DFT results

formula; symmetry; functional; remark; ΔH_f [eV atom⁻¹]
Ti₄Ag₃; I4/mmm; WC; doubtful: it includes the strain energy of another functional's geometry; -0.08
Mn₃Fe₂Co; Cm; RPA@PBEsol; doubtful: it includes the strain energy of another functional's geometry; 0.11
Zr₂PtNi; Amm2; GAM; doubtful: it relaxed to a cell whose proportions differ from the given one's by over 8%; -0.49
Mg3PtAg2; P4/mmm; HSE; doubtful: it includes the strain energy of another functional's geometry; -0.48